DFT results

With LAK, we obtain for silicon incorporated on the germanium sublattice in Mg3PtAl3Ge2 (space group No. 189) (substituted fraction x = 1/6) (remark: doubtful) a density of states within about 0.4 eV of the Fermi level of 0.222 states/eV per atom.

Calculations on Ru2RhPt (space group No. 99) with DFT-PBEsol yield a volume of 14 Å³/atom.